Simulation summary

formula  symmetry  case  method  remark  result  expt.
ReIr4  I4/m  -  r²SCAN+SOC  -  density of states within about 0.4 eV of the Fermi level 0.835 states/eV per atom  -
ScPd5As  #123  substitutional Si on the As site, on 1 of 4 sublattice sites  optB88-vdW  -  density of states within about 0.4 eV of the Fermi level 0.238 states/eV per atom  -
CdS  Pmmn  -  sX-LDA  -  calculated widest gap near the Fermi level 1.748 eV; calculated gap between filled and empty levels 1.748 eV  CdS (P63mc): band gap = 2.4 eV (295 K)
Li3H3N2  #6  substitutional S on the N site (4-fold site), on 1 of 8 sublattice sites  MACE-MPA-0 (machine-learned potential)  -  substitution energy -1.50 eV  -
YScO3  Pnma  (001) surface, 8.1 Å film  r²SCAN+D3(BJ)  -  calculated band gap 4.16 eV  YScO3 (amorphous): band gap = 6.0 eV (film)
AsSe2  #12  isolated sheet, thickness of 3 layers  mTASK  -  electron affinity 3.35 eV  -
Ca2SnO4  #55  substitutional Pd on the Sn site, on 1 of 4 sublattice sites  evGW0@r²SCAN  -  calculated widest gap near the Fermi level 3.797 eV; calculated gap between filled and empty levels 3.797 eV  undoped Ca2SnO4 (Pbam): band gap = 5.05 eV
Y7Ni2Te2  Imm2  -  PET-OMat-S (machine-learned potential)  -  bulk modulus 59 GPa  -
Pb6SSe2Te3  #156  -  HSE06  -  calculated widest gap near the Fermi level 0.846 eV; calculated gap between filled and empty levels 0.846 eV  -
SnGe2  #12  (100) slab, d_slab = 9.0 Å, hydrogen termination  PET-MAD-S 1.6 (machine-learned potential)  -  surface energy relative to the bulk and H2 molecules 0.796 J/m²  -
Sc3BiTe2  #71  (001) slab, film 6.2 angstroms in thickness  HSE06  -  work function 3.05 eV  -
La4YSe5  I4/m  (001) surface, 11.9 Å film  r2SCAN  doubtful  density of states within about 0.2 eV of the Fermi level 0.577 states/eV per atom  -